{"formula": "Bi2SeSTe", "sg": "Cm", "xc": "DFT-r2SCAN", "remark": "doubtful: it includes the strain energy of another functional's geometry", "energy of mixing from Bi2Se2Te and Bi2S2Te in the R-3m structure [meV/atom]": 0.680}